DD-RSH-CAM with spin-orbit coupling gives Bi2CdS4 in C2/m, no. 12 a calculated excess of the least direct gap over the band gap by DD-RSH-CAM of 0.17 eV.

HSEsol predicts that RbTaBr6 in F-43m has a calculated band gap of 2.83 eV.

DFT-r2SCAN gives MoSCl in F-43m, no. 216 a shear modulus of 40 GPa and a Young's modulus of 99 GPa.

DFT-r2SCAN gives LiCeCuP2 in P3m1, no. 156 a density of 4.99 g/cm³, an energy above competing phases of 32 meV/atom and a cohesive energy of 4.23 eV/atom.